formula & space group & system & functional & remark & result \\
\hline
alpha-quartz SiO2 & #154 & oxygen-site sulfur neighboring the oxygen vacancy, charge -1, spin 1/2, about C1 symmetry, nucleus: O with 2 Si at 1.60 to 1.69 Å, 1.69 Å from the atom with the most spin & DD-PBE0 on HSE06 geometries & a lower, rearranged state exists & isotropic ¹⁷O hyperfine constant A_iso -73.8 MHz; axial component of the ¹⁷O hyperfine tensor, (A∥ − A_iso)/2 -14.2 MHz; ¹⁷O quadrupolar coupling constant C_Q -4.14 MHz; spin-up minus spin-down electron count in the atom's Voronoi cell 0.088 electrons \\
alpha-quartz GeO2 & #152 & oxygen-site fluorine neighboring the hydrogen interstitial, charge +1, spin 1/2, about C1 symmetry, nucleus: O with 2 Ge at 1.74 to 1.76 Å, 3.24 Å from the atom with the most spin & r2SCAN on HSE06 geometries & this charge is never the stable one; in a test radical the isotropic part was over 25% off the all-electron value & isotropic ¹⁷O hyperfine constant A_iso -12.4 MHz; axial component of the ¹⁷O hyperfine tensor, (A∥ − A_iso)/2 -2.42 MHz \\
tetragonal SrTiO3 & - & titanium-site chromium, charge +1, spin 1/2, about C1 symmetry, nucleus: O with 1 Cr at 1.75 Å, 1 Ti at 2.28 Å and 3 Sr at 2.63 to 2.82 Å, 1.75 Å from the atom with the most spin & HSE & some of the distortion may be the host's own & isotropic ¹⁷O hyperfine constant A_iso 6.75 MHz; axial component of the ¹⁷O hyperfine tensor, (A∥ − A_iso)/2 -4.66 MHz; ¹⁷O quadrupolar coupling constant C_Q -2.72 MHz; EFG asymmetry parameter η 0.61; spin-up minus spin-down electron count in the atom's Voronoi cell -0.083 electrons; site-projected net spin of s character (PAW sphere) -0.002 electrons \\
beta-Ga2O3 & - & gallium-site lithium neighboring oxygen-site nitrogen, charge +2, spin 1/2, on the Ga site with 4 O at a mean 1.84 Å and the O site with 3 Ga at a mean 1.87 Å, about C1 symmetry, nucleus: O with 4 Ga at 1.88 to 2.10 Å, 3.63 Å from the atom with the most spin & HSE & - & isotropic ¹⁷O hyperfine constant A_iso -6.75 MHz; axial component of the ¹⁷O hyperfine tensor, (A∥ − A_iso)/2 -1.22 MHz; ¹⁷O quadrupolar coupling constant C_Q -2.48 MHz; EFG asymmetry parameter η 0.25; spin-up minus spin-down electron count in the atom's Voronoi cell 0.007 electrons; site-projected net spin of s character (PAW sphere) 0.001 electrons \\
bixbyite In2O3 & - & indium-site hafnium neighboring a native oxygen interstitial, charge 0, spin 1/2, on the In site with 6 O at a mean 2.19 Å, about C1 symmetry, nucleus: O with 1 Hf at 2.01 Å, 1 O at 2.09 Å and 1 In at 2.10 Å, part of the defect and with the most spin & r2SCAN on HSE06 geometries & this charge is never the stable one; in a test radical the isotropic part was over 25% off the all-electron value & isotropic ¹⁷O hyperfine constant A_iso -80.0 MHz; axial component of the ¹⁷O hyperfine tensor, (A∥ − A_iso)/2 -88.4 MHz \\
rutile (TiO2) & - & titanium-site ruthenium, charge +2, spin 1, about C2 symmetry, nucleus: O with 2 Ti at 1.93 Å and 1 Ru at 2.07 Å, 2.07 Å from the atom with the most spin & r2SCAN on HSE06 geometries & in a test radical the isotropic part was over 25% off the all-electron value & isotropic ¹⁷O hyperfine constant A_iso -0.45 MHz; axial component of the ¹⁷O hyperfine tensor, (A∥ − A_iso)/2 -1.37 MHz \\
α-Al2O3 & - & aluminum-site carbon neighboring oxygen-site chlorine, charge +1, spin 1/2, about C1 symmetry, nucleus: O with 1 C at 1.35 Å and 2 Al at 1.87 to 2.17 Å, 1.35 Å from the atom with the most spin & DD-PBE0 on HSE06 geometries & - & isotropic ¹⁷O hyperfine constant A_iso -24.6 MHz; axial component of the ¹⁷O hyperfine tensor, (A∥ − A_iso)/2 -10.7 MHz; ¹⁷O quadrupolar coupling constant C_Q -8.92 MHz; spin-up minus spin-down electron count in the atom's Voronoi cell 0.052 electrons \\
HfO2 & #29 & hafnium-site titanium neighboring a native oxygen interstitial, charge -1, spin 1/2, about C1 symmetry, nucleus: O with 1 Ti at 1.92 Å, 1 O at 2.02 Å and 2 Hf at 2.08 to 2.39 Å, part of the defect, 2.02 Å from the atom with the most spin & r2SCAN on HSE06 geometries & this charge is never the stable one; the electron may be partly the host's own; in a test radical the isotropic part was over 25% off the all-electron value & isotropic ¹⁷O hyperfine constant A_iso -93.8 MHz; axial component of the ¹⁷O hyperfine tensor, (A∥ − A_iso)/2 -61.5 MHz \\
hafnon (HfSiO4) & - & hafnium-site lanthanum neighboring hafnium-site lanthanum, charge 0, spin 1, about C1 symmetry, nucleus: O with 1 Si at 1.61 Å and 2 La at 2.35 to 2.39 Å, 5.57 Å from the atom with the most spin & DD-PBE0 on HSE06 geometries & the defect's images may have set the spin's place & isotropic ¹⁷O hyperfine constant A_iso -12.7 MHz; axial component of the ¹⁷O hyperfine tensor, (A∥ − A_iso)/2 -31.6 MHz; ¹⁷O quadrupolar coupling constant C_Q -7.00 MHz; spin-up minus spin-down electron count in the atom's Voronoi cell 0.389 electrons \\
monoclinic ZrO2 & #14 & zirconium-site silver, charge -2, spin 1/2, about C1 symmetry, nucleus: O with 4 Zr at 2.12 to 2.28 Å, 4.49 Å from the atom with the most spin & PBEsol on HSE06 geometries & - & isotropic ¹⁷O hyperfine constant A_iso -4.14 MHz; axial component of the ¹⁷O hyperfine tensor, (A∥ − A_iso)/2 -2.62 MHz; ¹⁷O quadrupolar coupling constant C_Q -0.74 MHz; spin-up minus spin-down electron count in the atom's Voronoi cell 0.016 electrons \\
cubic Y2O3 & #206 & oxygen-site nitrogen neighboring yttrium-site silicon, charge +3, spin 1/2, on the Y site with 6 O at a mean 2.28 Å, about C1 symmetry, nucleus: O with 4 Y at 2.22 to 2.35 Å, 3.12 Å from the atom with the most spin & HSE & - & isotropic ¹⁷O hyperfine constant A_iso -1.60 MHz; axial component of the ¹⁷O hyperfine tensor, (A∥ − A_iso)/2 -1.30 MHz; ¹⁷O quadrupolar coupling constant C_Q 0.64 MHz; EFG asymmetry parameter η 0.66; spin-up minus spin-down electron count in the atom's Voronoi cell 0.006 electrons; integrated p spin density inside the atomic PAW sphere 0.005 electrons \\
ordered Hf0.5Zr0.5O2 & #7 & hafnium-site gallium neighboring hafnium-site tantalum, polar orthorhombic phase, Hf and Zr in alternate (001) planes, charge +1, spin 1/2, about C1 symmetry, nucleus: O with 2 Zr at 2.04 to 2.15 Å and 1 Hf at 2.14 Å, 2.83 Å from the atom with the most spin & HSE & a lower, rearranged state exists & isotropic ¹⁷O hyperfine constant A_iso -3.35 MHz; axial component of the ¹⁷O hyperfine tensor, (A∥ − A_iso)/2 -2.86 MHz; ¹⁷O quadrupolar coupling constant C_Q 2.14 MHz; EFG asymmetry parameter η 0.65; spin-up minus spin-down electron count in the atom's Voronoi cell 0.014 electrons; site-projected net spin of s character (PAW sphere) 0.001 electrons \\
cassiterite (SnO2) & - & oxygen-site nitrogen neighboring oxygen-site nitrogen, charge 0, spin 1, about C2h symmetry, nucleus: O with 3 Sn at 2.06 to 2.08 Å, 2.92 Å from the atom with the most spin, mean of 4 alike & PBEsol on HSE06 geometries & - & isotropic ¹⁷O hyperfine constant A_iso -0.51 MHz; axial component of the ¹⁷O hyperfine tensor, (A∥ − A_iso)/2 -2.73 MHz; ¹⁷O quadrupolar coupling constant C_Q 5.96 MHz; spin-up minus spin-down electron count in the atom's Voronoi cell 0.035 electrons \\
hexagonal La2O3 & - & lanthanum-site silicon neighboring lanthanum-site zirconium, charge +1, spin 1/2, about Cs symmetry, nucleus: O with 1 Si at 1.65 Å, 1 Zr at 2.45 Å and 2 La at 2.62 Å, 2.45 Å from the atom with the most spin & DD-PBE0 on HSE06 geometries & this charge is never the stable one & isotropic ¹⁷O hyperfine constant A_iso -17.1 MHz; axial component of the ¹⁷O hyperfine tensor, (A∥ − A_iso)/2 -1.10 MHz; ¹⁷O quadrupolar coupling constant C_Q -3.01 MHz; spin-up minus spin-down electron count in the atom's Voronoi cell 0.043 electrons \\
sinoite (Si2N2O) & - & silicon-site aluminum neighboring silicon-site aluminum, charge -1, spin 1/2, about C1 symmetry, nucleus: O with 2 Si at 1.62 to 1.63 Å, 2.71 Å from the atom with the most spin & PBEsol on HSE06 geometries & - & isotropic ¹⁷O hyperfine constant A_iso -2.06 MHz; axial component of the ¹⁷O hyperfine tensor, (A∥ − A_iso)/2 -5.15 MHz; ¹⁷O quadrupolar coupling constant C_Q -4.89 MHz; spin-up minus spin-down electron count in the atom's Voronoi cell 0.030 electrons \\
B1 MgO & - & magnesium-site vanadium, charge +2, spin 1/2, about D4h symmetry, nucleus: O with 6 Mg at 2.06 to 2.12 Å, 4.68 Å from the atom with the most spin, mean of 8 alike & PBEsol on HSE06 geometries & - & isotropic ¹⁷O hyperfine constant A_iso -0.38 MHz; axial component of the ¹⁷O hyperfine tensor, (A∥ − A_iso)/2 -0.22 MHz; ¹⁷O quadrupolar coupling constant C_Q -0.18 MHz; spin-up minus spin-down electron count in the atom's Voronoi cell 0.001 electrons \\
ZrSiO4 & #141 & oxygen-site nitrogen neighboring oxygen-site nitrogen, charge +1, spin 1/2, about C1 symmetry, nucleus: O with 1 Si at 1.61 Å and 2 Zr at 2.15 to 2.31 Å, 2.83 Å from the atom with the most spin & PBEsol on HSE06 geometries & a lower, rearranged state exists & isotropic ¹⁷O hyperfine constant A_iso -3.08 MHz; axial component of the ¹⁷O hyperfine tensor, (A∥ − A_iso)/2 -3.20 MHz; ¹⁷O quadrupolar coupling constant C_Q -2.42 MHz; spin-up minus spin-down electron count in the atom's Voronoi cell 0.019 electrons \\
C & #227 & substitutional oxygen atom neighboring a substitutional sulfur atom, charge +1, spin 1/2, about Cs symmetry, nucleus: O with 2 C at 1.39 Å, part of the defect, 2.02 Å from the atom with the most spin & r2SCAN on HSE06 geometries & in a test radical the isotropic part was over 25% off the all-electron value & isotropic ¹⁷O hyperfine constant A_iso -156 MHz; axial component of the ¹⁷O hyperfine tensor, (A∥ − A_iso)/2 -11.9 MHz \\